{"compound": "carbon substituting for hafnium near the interface of amorphous HfO2 on amorphous InGaZn4O7", "system": "1.2 Å from interface 1 in a-HfO2, coordinated by 5 O", "method": "DFT (r2SCAN)", "remark": "one site in one model; a metastable level in HSE06; includes a wider rearrangement of the stack; involves a charge at which the stack's own anions bond to each other; the same calculation in HSE06 missed its lab check", "(+2/+1) charge transition level above the a-InGaZn4O7 VBM [eV]": 1.20}